{"compound": "cubic MgO", "space_group": "Fm-3m", "system": "Cu substitutional on Mg, charge state -1", "method": "DFT (r2SCAN)", "Cu off-site displacement Δr [Å]": 0.00}